Relaxed structures from a DFT study of Cu on Ga's site at the As core of the Lomer edge dislocation in GaAs (F-43m)

They can include metastable forms and reference structures, such as a clean host or a free molecule. Learned potentials proposed many of the starting structures, and made any amorphous part.

The defect in the dipole's cell (As280CuGa279), relaxed in r2SCAN:
560
Lattice="19.9079 -20.1493 -2.0116 19.9108 20.1493 1.9971 0 0 16.0337" pbc="T T T"
Ga 19.941 -18 -0.002
As 22.033 -16.568 -0.011
As 18.058 -16.518 -0.007
Ga 20.445 -12.309 -0.046
Ga 24.417 -12.286 -0.02
Ga 16.563 -12.145 -0.02
Ga 12.638 -11.976 -0.006
As 26.504 -10.886 -0.014
As 18.551 -10.766 -0.023
As 22.439 -10.822 -0.029
As 10.617 -10.671 -0.002
As 14.646 -10.679 -0.008
Ga 8.634 -6.675 0
Ga 12.613 -6.678 -0.005
Ga 16.521 -6.578 -0.016
Ga 20.381 -6.492 -0.021
Ga 24.387 -6.471 -0.012
Ga 28.47 -6.378 -0.011
Ga 32.58 -6.378 -0.012
As 10.62 -5.367 -0.006
As 6.727 -5.221 0
As 14.519 -5.232 -0.014
As 18.369 -5.043 -0.012
As 22.324 -5.032 -0.01
As 26.362 -4.971 -0.008
As 34.691 -4.974 -0.012
As 30.526 -4.853 -0.011
Ga 9.407 -1.239 -0.005
Ga 11.843 -1.242 -0.006
Ga 5.549 -0.814 0
Ga 15.687 -0.824 -0.008
Ga 1.529 -0.736 0.001
Ga 19.697 -0.746 -0.009
Ga 23.731 -0.701 -0.009
Ga 37.318 -0.692 -0.012
Ga 27.822 -0.619 -0.01
Ga 33.234 -0.616 -0.012
As 19.546 -19.407 1.998
Ga 18.293 -15.103 1.994
Ga 22.249 -15.149 1.996
As 20.323 -13.678 1.996
As 24.339 -13.743 1.989
As 16.479 -13.517 1.992
Ga 18.544 -9.377 1.981
Ga 22.458 -9.388 1.978
Ga 26.496 -9.399 1.99
Ga 30.52 -9.403 1.992
Ga 10.618 -9.329 2.003
Ga 14.638 -9.335 1.996
As 8.604 -8.014 2.005
As 12.628 -8.017 1.999
As 16.59 -7.939 1.991
As 20.478 -7.908 1.989
As 24.462 -7.935 1.991
As 28.508 -7.878 1.993
Ga 10.626 -4.036 2
Ga 6.846 -3.858 2.006
Ga 14.404 -3.869 1.993
Ga 18.173 -3.633 1.993
Ga 22.137 -3.603 1.993
Ga 26.226 -3.52 1.995
Ga 34.826 -3.518 1.992
Ga 30.528 -3.36 1.993
As 8.799 -2.516 1.997
As 12.449 -2.522 1.996
As 5.117 -2.209 2.003
As 16.123 -2.217 1.995
As 20.055 -2.15 1.995
As 24.062 -2.118 1.995
As 36.986 -2.115 1.991
As 28.227 -2.02 1.995
As 32.825 -2.021 1.992
Ga 8.182 1.912 1.999
Ga 13.046 1.908 1.999
Ga 4.047 2.102 2.002
Ga 17.179 2.097 1.996
Ga 21.192 2.145 1.996
Ga 25.129 2.207 1.996
Ga 35.921 2.202 1.995
Ga 28.793 2.685 1.993
Ga 32.261 2.687 1.992
As 10.612 3.107 1.999
As 6.234 3.466 1.995
As 14.989 3.465 1.999
As 19.096 3.585 1.998
As 23.067 3.639 1.997
As 26.769 3.936 1.995
As 34.283 3.935 1.989
As 30.526 4.282 1.993
Ga 8.59 7.721 1.998
Ga 12.627 7.719 1.999
Ga 16.705 7.865 1.999
Ga 20.699 7.901 1.998
Ga 24.594 8.009 1.997
Ga 28.512 8.174 1.995
As 10.612 9.242 1.999
As 14.626 9.264 1.999
As 18.685 9.336 1.999
As 22.608 9.398 1.998
As 26.503 9.473 1.998
Ga 24.641 13.589 1.999
Ga 16.76 13.681 2
Ga 20.768 13.675 1.999
As 18.819 15.124 1.999
As 22.782 15.114 1.999
Ga 19.942 -18.005 4.002
As 22.038 -16.572 4.001
As 18.063 -16.515 3.999
Ga 20.443 -12.264 3.996
Ga 24.425 -12.292 3.997
Ga 16.554 -12.146 3.999
Ga 12.635 -11.976 4.004
As 26.505 -10.888 3.997
As 18.538 -10.757 3.994
As 22.451 -10.818 3.996
As 10.616 -10.67 4.007
As 14.643 -10.678 4.002
Ga 8.631 -6.671 4.01
Ga 12.607 -6.675 4.004
Ga 16.512 -6.571 3.997
Ga 20.378 -6.49 3.996
Ga 24.38 -6.479 3.997
Ga 28.467 -6.381 3.997
Ga 32.578 -6.379 3.997
As 10.617 -5.365 4.005
As 6.724 -5.217 4.011
As 14.514 -5.228 3.999
As 18.366 -5.043 3.998
As 22.323 -5.032 3.998
As 26.356 -4.978 3.997
As 34.689 -4.975 3.996
As 30.523 -4.856 3.997
Ga 9.405 -1.243 4.004
Ga 11.844 -1.246 4.003
Ga 5.553 -0.818 4.01
Ga 15.686 -0.826 4.001
Ga 1.533 -0.742 4.011
Ga 19.697 -0.746 4
Ga 23.731 -0.7 3.999
Ga 37.315 -0.698 3.997
Ga 27.822 -0.617 3.998
Ga 33.228 -0.621 3.998
As 7.75 0.524 4.002
As 13.487 0.524 4.002
As 3.671 0.694 4.006
As 17.558 0.694 4
As 21.587 0.746 4
As 25.623 0.819 4
As 35.418 0.815 3.996
As 29.283 1.348 3.998
As 31.77 1.348 3.996
Ga 10.609 4.636 4.003
Ga 6.395 4.909 4.003
Ga 14.825 4.91 4.003
Ga 18.882 5.008 4.002
Ga 22.849 5.054 4.001
Ga 26.68 5.308 3.999
Ga 34.378 5.308 3.993
Ga 30.528 5.581 3.998
As 8.575 6.212 4.003
As 12.647 6.212 4.003
As 16.791 6.41 4.003
As 20.812 6.478 4.002
As 24.664 6.633 4.001
As 28.517 6.84 4
As 32.538 6.84 3.996
Ga 14.637 10.755 4.004
Ga 18.682 10.782 4.004
Ga 22.607 10.792 4.003
Ga 26.511 10.819 4.002
As 16.674 12.22 4.004
As 24.561 12.221 4.003
As 12.627 12.273 4.004
As 20.667 12.251 4.003
Ga 22.977 16.528 4.003
Ga 19.005 16.556 4.003
As 21.088 18.004 4.001
As 19.545 -19.405 6.006
Ga 18.291 -15.103 6.004
Ga 22.248 -15.146 6.006
As 20.321 -13.677 5.996
As 24.338 -13.741 6.005
As 16.478 -13.517 6.008
Ga 18.541 -9.374 6.005
Ga 22.456 -9.387 6.014
Ga 26.495 -9.399 6.004
Ga 30.519 -9.403 6.001
Ga 10.617 -9.328 6.011
Ga 14.636 -9.335 6.008
As 8.604 -8.014 6.013
As 12.628 -8.017 6.007
As 16.587 -7.938 6.001
As 20.477 -7.907 6.002
As 24.461 -7.935 6.004
As 28.508 -7.878 6.002
Ga 10.623 -4.034 6.011
Ga 6.843 -3.856 6.019
Ga 14.402 -3.867 6.003
Ga 18.172 -3.632 6.003
Ga 22.137 -3.602 6.003
Ga 26.226 -3.52 6
Ga 34.824 -3.52 6.001
Ga 30.526 -3.362 6.001
As 8.797 -2.515 6.01
As 12.448 -2.521 6.011
As 5.114 -2.207 6.016
As 16.122 -2.216 6.005
As 20.055 -2.15 6.003
As 24.061 -2.118 6.002
As 36.985 -2.118 6
As 28.226 -2.02 6.001
As 32.821 -2.024 6
Ga 8.184 1.91 6.008
Ga 13.046 1.908 6.007
Ga 4.051 2.096 6.013
Ga 17.178 2.097 6.005
Ga 21.191 2.145 6.004
Ga 25.129 2.207 6.004
Ga 35.917 2.203 5.998
Ga 28.792 2.685 6.002
Ga 32.26 2.685 6.001
As 10.613 3.106 6.008
As 6.237 3.462 6.008
As 14.989 3.465 6.007
As 19.096 3.584 6.006
As 23.067 3.638 6.005
As 26.769 3.936 6.003
As 34.281 3.937 6
As 30.525 4.282 6.002
Ga 8.592 7.718 6.008
Ga 12.627 7.719 6.008
Ga 16.705 7.865 6.007
Ga 20.699 7.901 6.007
Ga 24.594 8.009 6.006
Ga 28.511 8.174 6.004
As 10.611 9.241 6.008
As 14.626 9.264 6.008
As 18.685 9.336 6.008
As 22.608 9.398 6.006
As 26.502 9.474 6.006
Ga 24.639 13.59 6.008
Ga 16.758 13.681 6.008
Ga 20.767 13.675 6.008
As 18.818 15.123 6.007
As 22.781 15.115 6.007
Ga 19.939 -17.998 8.009
As 22.026 -16.557 8.017
As 18.055 -16.518 8.004
Ga 20.437 -12.302 8.037
Ga 24.413 -12.284 8.014
Ga 16.56 -12.143 8.019
Ga 12.636 -11.976 8.015
As 26.501 -10.886 8.009
As 18.545 -10.76 8.008
As 22.436 -10.82 8.021
As 10.616 -10.671 8.015
As 14.643 -10.679 8.012
Ga 8.632 -6.673 8.019
Ga 12.61 -6.677 8.012
Ga 16.516 -6.573 8.007
Ga 20.379 -6.49 8.013
Ga 24.386 -6.471 8.006
Ga 28.469 -6.379 8.006
Ga 32.578 -6.379 8.005
As 10.618 -5.367 8.015
As 6.725 -5.22 8.02
As 14.515 -5.23 8.01
As 18.367 -5.042 8.007
As 22.323 -5.031 8.005
As 26.361 -4.972 8.003
As 34.689 -4.975 8.005
As 30.524 -4.854 8.005
Ga 9.404 -1.24 8.015
Ga 11.841 -1.242 8.013
Ga 5.549 -0.814 8.024
Ga 15.685 -0.824 8.01
Ga 1.531 -0.741 8.02
Ga 19.697 -0.746 8.009
Ga 23.731 -0.701 8.007
Ga 37.314 -0.698 8.004
Ga 27.821 -0.619 8.006
Ga 33.227 -0.621 8.003
As 7.747 0.526 8.014
As 13.486 0.527 8.011
As 3.666 0.699 8.021
As 17.558 0.695 8.009
As 21.587 0.745 8.008
As 25.623 0.819 8.008
As 35.417 0.815 8
As 29.282 1.347 8.006
As 31.768 1.347 8.005
Ga 10.608 4.636 8.012
Ga 6.394 4.91 8.014
Ga 14.825 4.91 8.011
Ga 18.881 5.008 8.01
Ga 22.849 5.054 8.01
Ga 26.679 5.308 8.008
Ga 34.376 5.308 8.006
Ga 30.527 5.581 8.007
As 8.575 6.213 8.014
As 12.646 6.212 8.012
As 16.791 6.41 8.011
As 20.811 6.477 8.011
As 24.664 6.633 8.009
As 28.516 6.84 8.008
As 32.537 6.84 8.006
Ga 14.636 10.755 8.012
Ga 18.682 10.782 8.012
Ga 22.607 10.792 8.011
Ga 26.511 10.819 8.011
As 16.673 12.22 8.012
As 24.561 12.221 8.012
As 12.626 12.273 8.012
As 20.666 12.251 8.011
Ga 22.976 16.526 8.014
Ga 19.004 16.554 8.012
As 21.088 18.002 8.012
As 19.543 -19.398 10.016
Ga 18.331 -15.085 9.994
Ga 22.201 -15.101 10.021
As 24.318 -13.729 10.022
As 16.484 -13.524 10.018
Ga 18.555 -9.394 10.038
Ga 26.496 -9.392 10.014
Ga 30.521 -9.401 10.01
Ga 10.62 -9.331 10.02
Ga 14.645 -9.335 10.018
As 8.606 -8.016 10.022
As 12.631 -8.018 10.017
As 16.596 -7.942 10.012
As 20.484 -7.912 10.008
As 24.468 -7.923 10.005
As 28.512 -7.875 10.01
Ga 10.628 -4.034 10.018
Ga 6.845 -3.857 10.026
Ga 14.404 -3.866 10.011
Ga 18.172 -3.632 10.012
Ga 22.138 -3.604 10.012
Ga 26.226 -3.52 10.009
Ga 34.825 -3.518 10.009
Ga 30.528 -3.36 10.01
As 8.798 -2.516 10.018
As 12.449 -2.519 10.018
As 5.116 -2.209 10.025
As 16.122 -2.215 10.013
As 20.055 -2.15 10.012
As 24.062 -2.118 10.011
As 36.986 -2.116 10.009
As 28.226 -2.021 10.01
As 32.825 -2.021 10.01
Ga 8.181 1.913 10.02
Ga 13.045 1.91 10.016
Ga 4.044 2.109 10.029
Ga 17.178 2.098 10.013
Ga 21.191 2.145 10.013
Ga 25.129 2.206 10.013
Ga 35.918 2.202 10.002
Ga 28.792 2.683 10.011
Ga 32.259 2.685 10.009
As 10.611 3.108 10.017
As 6.231 3.468 10.021
As 14.989 3.466 10.015
As 19.096 3.585 10.014
As 23.067 3.638 10.014
As 26.769 3.935 10.012
As 34.28 3.934 10.009
As 30.524 4.281 10.011
Ga 8.588 7.721 10.019
Ga 12.626 7.719 10.016
Ga 16.704 7.865 10.016
Ga 20.699 7.9 10.015
Ga 24.594 8.009 10.014
Ga 28.511 8.174 10.013
As 10.611 9.242 10.017
As 14.626 9.264 10.016
As 18.684 9.336 10.016
As 22.608 9.398 10.015
As 26.502 9.473 10.014
Ga 24.639 13.589 10.017
Ga 16.759 13.68 10.017
Ga 20.767 13.674 10.016
As 18.818 15.123 10.016
As 22.781 15.114 10.017
As 20.284 -13.612 10.078
Ga 22.476 -9.391 10.054
Ga 19.935 -17.988 12.019
As 18.066 -16.489 12.017
As 22.02 -16.549 12.019
Cu 20.483 -12.276 12.013
Ga 24.376 -12.242 12.018
Ga 16.61 -12.132 12.015
Ga 12.649 -11.977 12.021
As 26.5 -10.882 12.015
As 18.627 -10.815 11.998
As 22.363 -10.836 12.013
As 10.623 -10.673 12.023
As 14.662 -10.682 12.019
Ga 8.634 -6.675 12.026
Ga 12.614 -6.676 12.02
Ga 16.518 -6.574 12.014
Ga 20.38 -6.496 12.013
Ga 24.388 -6.475 12.014
Ga 28.47 -6.378 12.014
Ga 32.58 -6.378 12.014
As 10.619 -5.366 12.021
As 6.727 -5.221 12.027
As 14.517 -5.228 12.016
As 18.369 -5.042 12.015
As 22.324 -5.033 12.015
As 26.361 -4.972 12.014
As 34.691 -4.974 12.014
As 30.526 -4.853 12.014
Ga 9.407 -1.239 12.022
Ga 11.843 -1.241 12.02
Ga 5.548 -0.814 12.029
Ga 15.686 -0.823 12.017
Ga 1.527 -0.736 12.028
Ga 19.697 -0.746 12.017
Ga 23.731 -0.701 12.016
Ga 37.316 -0.693 12.012
Ga 27.822 -0.619 12.015
Ga 33.234 -0.617 12.014
As 7.746 0.525 12.021
As 13.486 0.528 12.019
As 3.665 0.7 12.027
As 17.558 0.696 12.017
As 21.588 0.745 12.017
As 25.623 0.819 12.017
As 35.423 0.823 12.013
As 29.283 1.346 12.015
As 31.77 1.348 12.014
Ga 10.604 4.639 12.022
Ga 6.379 4.922 12.026
Ga 14.824 4.91 12.02
Ga 18.881 5.008 12.019
Ga 22.849 5.054 12.018
Ga 26.679 5.308 12.016
Ga 34.382 5.31 12.013
Ga 30.528 5.581 12.015
As 8.569 6.216 12.023
As 12.645 6.213 12.021
As 16.79 6.411 12.02
As 20.811 6.477 12.019
As 24.664 6.632 12.018
As 28.516 6.84 12.017
As 32.538 6.839 12.014
Ga 14.637 10.755 12.021
Ga 18.682 10.782 12.02
Ga 22.607 10.791 12.02
Ga 26.512 10.817 12.019
As 16.674 12.22 12.021
As 24.562 12.219 12.021
As 12.628 12.274 12.021
As 20.667 12.25 12.02
Ga 22.975 16.527 12.022
Ga 19.004 16.555 12.02
As 21.087 18.003 12.021
As 20.3 -13.618 13.941
As 19.544 -19.399 14.022
Ga 18.343 -15.083 14.04
Ga 22.204 -15.112 14.031
As 24.32 -13.734 14.007
As 16.492 -13.523 14.014
Ga 18.566 -9.405 13.978
Ga 22.483 -9.392 13.974
Ga 26.499 -9.391 14.015
Ga 30.523 -9.401 14.018
Ga 10.622 -9.332 14.027
Ga 14.649 -9.336 14.02
As 8.607 -8.017 14.029
As 12.633 -8.018 14.022
As 16.604 -7.948 14.011
As 20.488 -7.915 14.016
As 24.472 -7.922 14.024
As 28.514 -7.874 14.019
Ga 10.63 -4.035 14.026
Ga 6.847 -3.858 14.032
Ga 14.404 -3.866 14.02
Ga 18.172 -3.633 14.018
Ga 22.138 -3.604 14.018
Ga 26.227 -3.52 14.019
Ga 34.827 -3.517 14.018
Ga 30.529 -3.36 14.018
As 8.8 -2.516 14.024
As 12.45 -2.519 14.024
As 5.117 -2.21 14.03
As 16.122 -2.214 14.021
As 20.056 -2.15 14.021
As 24.062 -2.118 14.02
As 36.987 -2.114 14.017
As 28.227 -2.021 14.02
As 32.826 -2.02 14.018
Ga 8.179 1.913 14.026
Ga 13.046 1.91 14.024
Ga 4.036 2.115 14.031
Ga 17.179 2.098 14.022
Ga 21.192 2.145 14.021
Ga 25.129 2.206 14.021
Ga 35.935 2.217 14.015
Ga 28.793 2.683 14.019
Ga 32.262 2.686 14.018
As 10.61 3.108 14.025
As 6.228 3.468 14.024
As 14.989 3.466 14.024
As 19.096 3.585 14.023
As 23.067 3.638 14.022
As 26.77 3.935 14.02
As 34.282 3.936 14.017
As 30.526 4.281 14.019
Ga 8.586 7.726 14.026
Ga 12.627 7.72 14.025
Ga 16.705 7.865 14.024
Ga 20.7 7.9 14.023
Ga 24.595 8.009 14.022
Ga 28.515 8.174 14.021
As 10.612 9.243 14.025
As 14.627 9.265 14.025
As 18.685 9.336 14.025
As 22.609 9.398 14.023
As 26.504 9.472 14.023
Ga 24.64 13.589 14.025
Ga 16.76 13.681 14.025
Ga 20.767 13.675 14.024
As 18.819 15.124 14.024
As 22.782 15.114 14.025
As 7.748 0.524 16.027
As 13.487 0.527 16.027
As 3.666 0.699 16.03
As 17.559 0.695 16.026
As 21.588 0.745 16.025
As 25.623 0.819 16.026
As 35.424 0.824 16.018
As 29.283 1.346 16.024
As 31.77 1.349 16.022
Ga 10.605 4.638 16.029
Ga 6.381 4.921 16.028
Ga 14.824 4.91 16.028
Ga 18.881 5.008 16.027
Ga 22.85 5.054 16.027
Ga 26.681 5.308 16.024
Ga 34.388 5.312 16.019
Ga 30.531 5.582 16.022
As 8.57 6.215 16.028
As 12.645 6.213 16.028
As 16.791 6.41 16.028
As 20.812 6.477 16.028
As 24.664 6.633 16.026
As 28.518 6.84 16.025
As 32.542 6.839 16.022
Ga 14.638 10.756 16.029
Ga 18.683 10.782 16.029
Ga 22.608 10.791 16.028
Ga 26.513 10.817 16.027
As 16.675 12.22 16.029
As 24.563 12.219 16.028
As 12.629 12.274 16.029
As 20.667 12.251 16.028
Ga 22.976 16.528 16.029
Ga 19.005 16.557 16.028
As 21.088 18.004 16.028
